Computed values

optB86b-vdW predicts that NbYMg2O6 in R3 (remark: doubtful) has an electron effective mass of 2.09 electron masses.
AM05 gives NbAg3S4 in I-43m an electron effective mass of 0.92 electron masses.
r2SCAN+SOC gives SrZnSb in C2/m an electron effective mass of 0.37 electron masses.
WC predicts that Rb4Li4Te3Se in I4mm has an electron effective mass of 0.24 electron masses.
BLYP gives GaB2NP2 in P3m1 an electron effective mass of 0.24 electron masses.
PBEsol gives Hf3SrBaSe8 in Cm (remark: doubtful) an electron effective mass of 0.51 electron masses.
r2SCAN gives InYSe2 in R3m an electron effective mass of 0.49 electron masses.
OFR2 gives Ba3OTe2 in P-3m1 an electron effective mass of 0.42 electron masses.
vdW-DF2 gives Cu2TeI5Br in P1 an electron effective mass of 0.40 electron masses.
PBEsol predicts that CaCs2S2 in Ibam has an electron effective mass of 0.34 electron masses.
vdW-DF-cx gives PbMgP2 in I-42d an electron effective mass of 0.05 electron masses.
r2SCAN+D3(BJ) gives Sn3Zn8GeO16 in Cm an electron effective mass of 0.24 electron masses.
r2SCAN+rVV10 gives SnNi2O4 in Fd-3m (remark: not the ground state) an electron effective mass of 0.33 electron masses.
TASK predicts that Ba3La4Se9 in R3 has an electron effective mass of 1.28 electron masses.
vdW-DF-cx gives AlB2AsPSb in Cm (remark: doubtful: the gap is so narrow that the bands may be inverted) an electron effective mass of 0.39 electron masses.
LDA gives rock salt thallium chloride in Fm-3m an electron effective mass of 0.29 electron masses. As measured, TlCl (CsCl structure, Pm-3m) has an electron mass of 0.56 m_e (polaron mass, R point).